DFT results

AlInScY (P4mm, tetragonal), Ga_{In}, 1 in 8 by r2SCAN+SOC => density of states within about 0.4 eV of the Fermi level 0.555 states/eV per atom
BaBi₄Br₂O₆ (I4/mmm, tetragonal), Oᵢ⁰, 26-atom cell by rVV10 => density of states within about 0.4 eV of the Fermi level 0.190 states/eV per atom
Au₃In₂Pd₃ (Pmmm, orthorhombic) by PET-OMAD-S (machine-learned potential) => volume 17 Å³ per atom
CoNi₅ (Cmmm, orthorhombic) by SevenNet-0 (machine-learned potential) => lowest optical phonon at the zone centre (negative if imaginary) 178.8 cm⁻¹